Computed values

- CaW₂O₆ [No. 12]: r2SCAN+U sizes of spin moments (with spin-orbit coupling, W) 0.44 μB, net spin moment (with spin-orbit coupling) 1.95 μB per formula unit
- AgPt(SO₄)₂ [No. 12]: r²SCAN sizes of spin moments (with spin-orbit coupling, Pt) 0.53 μB
- CsUCl₄ [No. 15]: r2SCAN+U sizes of spin moments (with spin-orbit coupling, U) 2.52 μB, net spin moment (with spin-orbit coupling) 2.91 μB per formula unit
- La₆FeBi₂ [No. 189]: r2SCAN+rVV10 sizes of spin moments (with spin-orbit coupling, Fe) 2.80 μB
- Bi2NiMnO6 [R3]: r2SCAN+U sizes of spin moments (with spin-orbit coupling, Ni) 1.65 μB, sizes of spin moments (with spin-orbit coupling, Mn) 2.74 μB, net spin moment (with spin-orbit coupling) 4.99 μB per formula unit
- Tl₃Y₂CrSe₆ [No. 12]: r2SCAN+rVV10 sizes of spin moments (with spin-orbit coupling, Cr) 2.98 μB
- KPb2NpBr8 [P2/m]: r2SCAN+U sizes of spin moments (with spin-orbit coupling, Np) 3.65 μB, net spin moment (with spin-orbit coupling) 3.88 μB per formula unit
- CoInPaS₃ [No. 63]: r²SCAN sizes of spin moments (with spin-orbit coupling, Co) 1.67 μB, sizes of spin moments (with spin-orbit coupling, Pa) 0.48 μB, net spin moment (with spin-orbit coupling) 1.02 μB per formula unit